DFT results

## Ca3Cu2Zn [P4/mmm]
r²SCAN results
field gradient Vzz (Cu): -0.68 ×10²¹ V/m²
field gradient's asymmetry (Cu): 0.00
quadrupole coupling size (Cu): 3.63 MHz
highest NQR line (Cu): 1.81 MHz

## FrBiTe2 [R-3m]
r2SCAN+rVV10 results
distance to the next valence band: 0.08 eV

## Fe6RhPt [P4/mmm]
r²SCAN results
states at the Fermi level per eV per atom of its element (Fe 3d): 0.43
states at the Fermi level per eV per atom of its element (Rh 4d): 0.23
states at the Fermi level per eV per atom of its element (Pt 5d): 0.23

## NaSrBiO3 [P21/m]
r²SCAN results
hole mass (along b): 1.4 m_e
hole mass (at 8° from the normal to the bc plane): 3.7 m_e
hole mass (at 8° from c): 15 m_e

## SrLaAuSe2S [Cmcm]
r2SCAN+rVV10 results
gap slope with pressure: 15.0 meV/GPa
calculated gap slope with log volume: -0.82 eV
calculated least direct gap slope with log volume: -0.82 eV
hydrostatic bulk modulus: 54.8 GPa

## C5H5Cl2Ru [C2/c]
r2SCAN+rVV10 results
energy above hull: 145 meV/atom
cohesive energy: 4.73 eV/atom
density: 2.55 g/cm³

## MgGa [C2/m]
r²SCAN results
permittivity at 633 nm (ε1): -29
permittivity at 633 nm (ε2): 22

## Hf3NiRh2Al3 [P-62m]
r²SCAN results
unscreened plasma energy of free electrons: 3.33 eV
least unscreened plasma energy over polarisations: 1.90 eV
lowest plasmon: 17.82 eV
sunlight absorbed by an opaque piece: 44 %
daylight through a 10 nm film: 18 %
width of hyperbolic range: 0.13 eV

## YMgRh2 [Fm-3m]
r²SCAN results
colour CIELAB (L*): 80
colour CIELAB (a*): -3
colour CIELAB (b*): 8
colour CIELAB (C*): 9

## Mg14AlSb [P-6m2]
r²SCAN results
absorption of a small sphere in water (400 to 700 nm): 6.3 μm²/μm³
absorption of a small sphere in water (700 to 1350 nm): 1.7 μm²/μm³

## BaLaAgTe2S [Cmcm]
r2SCAN+rVV10 shifted to the HSE06 gap results
refractive index at long wavelengths: 2.70
electronic permittivity: 7.28
refractive index at 589 nm: 3.05
birefringence at long wavelengths: 0.061
birefringence at 589 nm: 0.132
onset of direct absorption at 1 per μm: 2.23 eV

## Ba7In4 [P-6m2]
r²SCAN results
log moment slope with log volume: 2.51
hydrostatic bulk modulus: 18.8 GPa

## AgMnTe2 [P2_1/m]
r2SCAN+rVV10 results
volume: 26.0 Å³/atom

## MgPt6Zn5 [Immm]
r²SCAN results
states at the Fermi level: 0.22 per eV per atom

## Sc4C2SbTe [P-6m2]
r²SCAN results
mean interband ε2 from 800 to 2500 nm: 24

## La3InSn3 [C2/m]
r²SCAN results
states at Fermi level with spin-orbit coupling: 0.71 per eV per atom